DFT results

r2SCAN+rVV10 predicts that a Si atom (bonded to N and 3 C) of gaseous aminotrimethylsilane (SiMe3(NH2)) (free molecule) has a bond length Si-N of 1.73 Å, a shortest bond length Si-C of 1.87 Å and a longest bond length Si-C of 1.88 Å. PBE0-D3(BJ) gives the gas-phase reaction GaF3(CO) → GaF3 + CO (remark: this method missed its lab check) a bond dissociation enthalpy at 298 K of 49.7 kJ/mol and a reaction entropy at 298 K and 1 bar of 127 J/(mol K). r2SCAN+rVV10 with PBEsol's Born charges and ε∞ gives a rutile cell of 16 TiO2 formula units with 2 Ti replaced with Al and 1 O atom removed (lowest-energy configuration found, (101) film under -2% biaxial strain, space group P1, ideal rutile axes, single domain, 0 K, constant strain) (remark: this method missed its lab check; the rutile cell can't hold a distortion that may lower it; functionals disagree over twofold along one direction; for one orientation of the dopants; the cell is polar, so this may be a frozen ferroelectric's response; undoped rutile TiO2 comes out much too soft) a lowest principal static permittivity of 55.9, a middle principal static permittivity of 79.6 and a highest principal static permittivity of 273. PBEsol predicts that a lone Ru adatom on a coherently strained 2 ML Ru overlayer on Pt(111) (remark: not checked against measurements; the added element's arrangement is assumed) has a hopping diffusion barrier in the easiest direction of 0.635 eV.